Computed values

tetragonal Ag1 Al1 La2 (P4/mmm, no. 123); r2SCAN meta-GGA; magnetic moment: 0.00 Bohr magnetons per atom
KHSiO3 (Cmce); r²SCAN+rVV10; magnetic moment: 0.00 Bohr magnetons per atom